Simulation summary

BaIrNiCu intermetallic [R3m], +1.6% biaxial (0001) strain at constant perpendicular cell length; HSE06 hybrid DFT; lowest zone-centre optic mode frequency (negative when imaginary): 41.73 1/cm
GeSiO₄ [Cmmm], under 6 GPa pressure; r2SCAN meta-GGA; lowest zone-centre optic mode frequency (negative when imaginary): 187.7 1/cm; average κ_L at 300 K: 64.70 W m-1 K-1; lattice thermal conductivity (κ_xx + κ_yy + κ_zz)/3 at 300 K with one isotope per element: 68.49 W m-1 K-1
Fr2CuAgO4 [Amm2]; r2SCAN meta-GGA; lowest zone-centre optic mode frequency (negative when imaginary): 42.38 1/cm
calcium zinc oxide (CaZnO₂) [P4/mmm]; optB88-vdW+U; lowest zone-centre optic mode frequency (negative when imaginary): -231.1 1/cm
VRh₃ intermetallic [Pm-3m], +2.4% [001] uniaxial strain; PET-MAD-S 1.6 (machine-learned potential); lowest zone-centre optic mode frequency (negative when imaginary): 118.3 1/cm
magnesium tin antimonide (MgSn₂Sb₂) [Cmc2₁]; r2SCAN meta-GGA; lowest zone-centre optic mode frequency (negative when imaginary): 32.03 1/cm
calcium magnesium copper phosphide (Ca₃Mg₂Cu₂P₄) [P-3m1]; DFT (PBEsol); lowest zone-centre optic mode frequency (negative when imaginary): 76.80 1/cm
LaGaAl [P-6m2]; DFT-LDA; lowest zone-centre optic mode frequency (negative when imaginary): 79.38 1/cm
barium zinc silicide (Ba₂ZnSi) [Amm2]; DFT (PBEsol); lowest zone-centre optic mode frequency (negative when imaginary): 60.44 1/cm
NiAgAl₂ intermetallic [Fm-3m]; HSE06 hybrid DFT; lowest zone-centre optic mode frequency (negative when imaginary): 111.0 1/cm
Zr₂TiNi intermetallic [P4/mmm]; EAM (force field); lowest zone-centre optic mode frequency (negative when imaginary): 124.4 1/cm
La2AgIn3 [P3m1]; PET-MAD-S 1.6 (machine-learned potential); lowest zone-centre optic mode frequency (negative when imaginary): 76.80 1/cm
Ti₄GaSn intermetallic [P-6m2], -3% (11-20) biaxial strain; DFT (PBEsol); lowest zone-centre optic mode frequency (negative when imaginary): 89.26 1/cm
Pt₂Pd₃ intermetallic [I4/mmm], +1% (110) biaxial strain; SevenNet-l3i5 (machine-learned potential); lowest zone-centre optic mode frequency (negative when imaginary): 57.46 1/cm
manganese boride (Mn₂B) [I4/mcm], +2% (100) biaxial strain; HSEsol; lowest zone-centre optic mode frequency (negative when imaginary): -117.5 1/cm
In₇As₂Sb₅ [R3m], -0.75% [11-20] uniaxial strain; DFT (PBEsol); lowest zone-centre optic mode frequency (negative when imaginary): 19.97 1/cm
CsIF6 [R-3]; DFT (PBEsol); lowest zone-centre optic mode frequency (negative when imaginary): 31.90 1/cm; ε_∞ (isotropic average): 2.351; long-wavelength index of refraction (isotropic average): 1.533; optical birefringence (extraordinary minus ordinary): 0.022
strontium lead fluoride (SrPbF₆) [R-3m], at the lattice parameters of SrGeF₆; LDA+U; lowest zone-centre optic mode frequency (negative when imaginary): -179.2 1/cm
cesium thallium chloride (Cs₂TlCl₃) [Immm]; r2SCAN meta-GGA; lowest zone-centre optic mode frequency (negative when imaginary): -48.08 1/cm; ε_∞ (isotropic average): 2.759; long-wavelength index of refraction (isotropic average): 1.661
hafnium indium nitride (Hf₂InN) [R-3m]; SOGGA; lowest zone-centre optic mode frequency (negative when imaginary): 85.89 1/cm
AlO [Imm2], on the lattice of GaO; PET-OMAD-S (machine-learned potential); lowest zone-centre optic mode frequency (negative when imaginary): 190.2 1/cm
barium molybdenum oxide (Ba₃MoO₆) [C2/m], -0.75% (001) biaxial strain; r2SCAN meta-GGA; lowest zone-centre optic mode frequency (negative when imaginary): 75.63 1/cm; ε_∞ (isotropic average): 4.478; long-wavelength index of refraction (isotropic average): 2.116
magnesium cadmium oxide (Mg₂CdO₃) [P-6m2]; DFT (PBEsol); lowest zone-centre optic mode frequency (negative when imaginary): 72.45 1/cm
Ta2NbC2 [C2/c]; DFT (PBEsol); lowest zone-centre optic mode frequency (negative when imaginary): 127.2 1/cm; e-ph coupling constant: 0.310; electronic mean free path ℓ at 300 K: 8.950 nm
Ca₄In intermetallic [I4/m]; DFT (PBEsol); lowest zone-centre optic mode frequency (negative when imaginary): 88.87 1/cm
strontium calcium gold phosphide (SrCaAuP) [F-43m]; BEEF-vdW; lowest zone-centre optic mode frequency (negative when imaginary): 81.59 1/cm
CaZnAgIn intermetallic [F-43m]; HSE06 hybrid DFT; lowest zone-centre optic mode frequency (negative when imaginary): 86.36 1/cm
NaLi2P [Fm-3m]; PET-OMat-S (machine-learned potential); lowest zone-centre optic mode frequency (negative when imaginary): 180.5 1/cm
Ag₂TeI₆ [R-3]; rVV10; lowest zone-centre optic mode frequency (negative when imaginary): 21.84 1/cm
ruthenium palladium nickel silicide (RuPdNi₂Si₈) [P4/mmm]; HSE06 hybrid DFT; lowest zone-centre optic mode frequency (negative when imaginary): 121.5 1/cm
Cu₃Sn intermetallic [P6₃/mmc]; HSE06 hybrid DFT; lowest zone-centre optic mode frequency (negative when imaginary): 87.04 1/cm
RuPtAgAl₃ intermetallic [Amm2]; DFT (PBEsol); lowest zone-centre optic mode frequency (negative when imaginary): 45.91 1/cm; e-ph coupling constant: 0.604; electronic mean free path ℓ at 300 K: 3.535 nm